First-principles data

Within RPBE//rev-vdW-DF2, SiH(CH3)3(ads) → SiH(CH3)2(ads) + CH3(ads) on Cl-covered Mo(110), initial Cl coverage 8.0 atoms nm⁻² (1.12 nm² cell) (remark: the barrier may be too high, as the path starts above the reactants' lowest state; the layer rearranges into a higher form than its reference, and a lower one may exist) is found to have an Ea,app (from the gas-phase reactant) of 3.98 eV and a coverage-induced shift of the transition-state energy from its clean-surface value, both relative to the gas phase of 2.36 eV.
the reaction Rh(CH2CHCHCH2)(Cp)* → Rh(CH2CHCHCH2)* + (Cp)* on Rh(111) precovered with 10.2 O per nm² (1.57 nm² cell) was studied in optB88-vdW//rev-vdW-DF2 (remark: the same calculation in rev-vdW-DF2 missed its lab check on clean surfaces' barriers; the saddle has no imaginary mode on a rigid slab), where its Ea,app (from the gas-phase reactant) equals -1.49 eV and its coverage-induced shift of the transition-state energy from its clean-surface value, both relative to the gas phase equals 1.33 eV.
the bond-breaking step N2H4* → NH2NH* + H* on fluorine-precovered ruthenium (0001), 11.8 F nm⁻² (1.02 nm² cell) was studied in r2SCAN+rVV10//rev-vdW-DF2 (remark: the same calculation in rev-vdW-DF2 missed its lab check on clean surfaces' barriers; the barrier may be too high, as the path starts above the reactants' lowest state; any barrier to entering the layer is left out), where its Ea,app (from the gas-phase reactant) equals -0.77 eV.
the reaction WOF4* → WF4* + O* on Si-terminated tetragonal WSi2(112) precovered with 5.6 I per nm² (1.24 nm² cell) was studied in RPBE//rev-vdW-DF2 (remark: the layer has a lower arrangement that the search missed; the surface itself rearranges; the layer rearranges into a higher form than its reference, and a lower one may exist; may include a further rebuilding of the surface; DFT didn't follow the whole path), where its Ea,app (from the gas-phase reactant) equals 4.12 eV.
Within r2SCAN+rVV10//rev-vdW-DF2, HCOOH* decomposition into HCO* and OH* on the Ir(211) surface carrying 1.6 acac groups per nm² (1.82 nm² cell, acac: acetylacetonate) (remark: the same calculation in rev-vdW-DF2 missed its lab check on clean surfaces' barriers; the layer has a lower arrangement that the search missed; counts from the reactant's rearranged layer; the top may be too high, as its layer is in a higher form than the reactant's; the search may have missed a lower arrangement of the layer; any barrier to entering the layer is left out) is found to have an Ea,app (from the gas-phase reactant) of -0.56 eV.